r²SCAN gives HfSn2O6 (P-31m) (+2.4% uniaxial strain along [0001]) an average Poisson strain of -0.664 %. PET-OMat-S (machine-learned potential) predicts that SbNO (Cc, no. 9) (+0.5% equibiaxial strain in (001)) (remark: without LO-TO splitting) has a maximum zone-center phonon frequency (no LO-TO splitting) of 814 cm⁻¹. GGA-PBEsol predicts that IrMn (Pmma, no. 51) (remark: not the ground state; doubtful) has a lowest optical phonon frequency at Γ (imaginary shown as negative) of 112.3 cm⁻¹. PET-OMat-S (machine-learned potential) gives Pd4Li4Ge (I4/mmm, no. 139) a stiffness matrix element C11 of 176.7 GPa, a stiffness matrix element C12 of 36.76 GPa, a stiffness matrix element C13 of 56.05 GPa, a stiffness matrix element C33 of 100.8 GPa and a stiffness matrix element C44 of 43.89 GPa. GGA-PBEsol gives AlHg2CuS4 (I-42m, no. 121) a calculated bandgap of 0.29 eV. PET-OMAD-S (machine-learned potential) predicts that Cu2BaAs2 (P4/nmm, no. 129) has a lowest optical phonon frequency at Γ (imaginary shown as negative) of 29.07 cm⁻¹. HSEsol gives Ti3Ni2PdGe3 (Amm2) an average volume per atom of 13.9 Å³/atom. mBEEF gives TiWSi (Pmmn, no. 59) an average DOS within approximately ±0.2 eV of the Fermi level of 0.517 states/eV per atom.